Crystal	Case	Functional	Remark	Co 2p3/2 binding energy shift vs. gaseous Co(CO)3(NO) (reference Co bonded to N and 3 C) [eV]
hydroxylated monoclinic HfO2(-111), with 2.3 terminal OH and 2.3 bridging OH per nm²	Co atom (bonded to N and 3 C) of intact adsorbed Co(CO)3(NO), coverage 0.76 per nm²	PBEsol ΔSCF on r2SCAN+rVV10 geometries	not checked against measurements; a bond of the surface opens; less sure for a transition metal in a compound	-1.82